Calculated properties

At the DFT (r2SCAN) level, Zn2Ge2PAs3 (space group No. 5) shows a calculated density of 5.056 g/cm³, a mean nearest-neighbour (NN) spacing of 2.386 angstrom, a cell length a of 12.39 angstrom, a b-axis length of 5.625 angstrom, a c lattice constant of 5.605 angstrom and a conventional unit cell angle β of 116.6 deg.

At the PET-OMat-S (machine-learned potential) level, ZnRh2Nb (space group No. 139) shows an average volume per atom of 15.0 Å^3/atom.